Computed values

harmonic transition-state theory on optB88-vdW//rev-vdW-DF2 predicts that the reaction N2H4* → NH2NH* + H* on Rh(111) precovered with 4.0 Cl per nm² (1.01 nm² cell) (remark: the same calculation in rev-vdW-DF2 missed its lab check on clean surfaces' barriers; any barrier to entering the layer is left out) has a log10(reaction probability per collision from the gas) at 300 °C, site blocking by the layer ignored of 0.0.

r2SCAN-D4//ωB97X-D3(BJ) predicts that the gas-phase dissociative electron attachment e⁻ + Nb(NH2) → Nb + NH2⁻ (remark: not checked against measurements) has a thermodynamic threshold (T = 0 K) of 3.23 eV.